Calculated properties

a Pr3OsSi(131) slab in Fmmm, orthorhombic was studied in r2SCAN meta-GGA, where its E_vac − EF equals 2.90 eV.

Within r2SCAN meta-GGA, MoP2 in Cmc21 is found to have an enthalpy of formation of -0.56 eV/atom.

Within r2SCAN+rVV10, Sr6Sn2NF in Fm-3m is found to have a calculated direct gap Eg^dir of 0.17 eV.

The (133) surface of Ca2Rh5B4 in Fmmm was studied in r2SCAN meta-GGA, where its E_vac − EF equals 3.87 eV.